Calculated properties

DFT (r2SCAN) run on amorphous gallium zinc oxide with an atomic Ga:Zn ratio of 1:5, Zn atom (neighbours O at 1.89, 1.95 and 1.99 Å; H at 1.66 Å; nearest metal Zn at 3.10 Å; 1.66 Å from the defect) at an O vacancy holding two H (charge 0; as two H on metals; the missing O was bonded to 4 Zn; nearest metals Zn at 1.7 Å, Zn at 1.8 Å, Zn at 2.8 Å, Zn at 2.9 Å and Zn at 3.7 Å) (remark: not checked against measurements; a learned potential made the glass; with the core hole its sign may differ) finished: initial-state zinc 1s core-electron binding energy minus its mean value in the film without defects = 0.22 eV, initial-state Zn 1s core-level binding energy shift relative to the same atom in the defect-free structure = 0.05 eV
RPBE run on a Si dangling bond (backed by two C and one N) near the interface of nitrided SiO2 on 4H-SiC(11-20), 0.6 Å into the 4H-SiC from interface 2, total charge 0, reaction: Si-H + HF → Si-F + H2 (remark: one path at one site in one model; not checked against measurements) finished: ETS − EIS = 1.12 eV, energy of the transition state relative to the final state = 1.88 eV, reaction energy = -0.76 eV